DFT results

Crystal & Case & Method & Remark & Result \\
\hline
Al(CH$_3$)$_2$Cl on Al-terminated RuAl(100) with 11.2 preadsorbed CO per nm² & periodic surface cell of 1.07 square nanometres & RPBE//rev-vdW-DF2 & the same calculation in rev-vdW-DF2 missed its lab check on clean surfaces & adsorption energy E$_{ads}$ (negative = bound) 0.13 eV \\
atomic Cl adsorbed on Si-terminated TaSi2(10-12) precovered with 6.5 I per nm² & 1.53 nm² cell & RPBE//rev-vdW-DF2 & the same calculation in rev-vdW-DF2 missed its lab check on clean surfaces; the surface itself rearranges; the search may have missed a lower arrangement of the layer & adsorption energy E$_{ads}$ (negative = bound) -1.99 eV; change in adsorption energy relative to the clean surface (positive = weaker binding) 1.12 eV \\
PtF6 adsorbed on Si-terminated PtSi(011) (axes b < a < c) precovered with 3.8 CH3 per nm² & periodic surface cell of 1.58 square nanometres & RPBE//rev-vdW-DF2 & the same calculation in rev-vdW-DF2 missed its lab check on clean surfaces; an adsorbed state may be short-lived; it may split as it lands & adsorption energy E$_{ads}$ (negative = bound) -6.04 eV \\
Co(iPr-amd)2 adsorbed on Co/Si-terminated CoSi(100) precovered with 14.1 Si per nm² & 1.56 nm² cell, iPr-amd: N,N'-diisopropylacetamidinate & optB88-vdW//rev-vdW-DF2 & the same calculation in rev-vdW-DF2 missed its lab check on clean surfaces & adsorption energy E$_{ads}$ (negative = bound) -2.57 eV \\